* Pd6InSb (palladium indium antimonide) in P-6m2, neutral Sb antisite on the Pd site (site 2 of 2), 24-atom host supercell: r2SCAN density of states within about 0.4 eV of the Fermi energy 0.434 states/eV per atom
* Cr2AlC (chromium aluminum carbide) in R3m, substitutional vanadium on the Cr site (site 2 of 2), substitution level 1/14: r2SCAN density of states within about 0.4 eV of the Fermi energy 0.785 states/eV per atom